DFT results

HSE06 (relaxed in HSE06) run on H_i defect in amorphous Ga-Zn oxide, cation ratio Ga:Zn = 1:5, Fermi level at the conduction band edge, relative to ½H2 (remark: a learned potential made the glass; the activation energy is too high, to judge by measurements) finished: inter-sample standard deviation of the lowest formation energy plus the long-range migration barrier, charge state +1 = 0.07 eV